First-principles data

Compound & Space group & Theory & Remark & Enthalpy of formation [eV per atom] \\
\hline
CsW3O9 & P6/mmm & LDA & doubtful: it includes the strain energy of another functional's geometry & -2.65 \\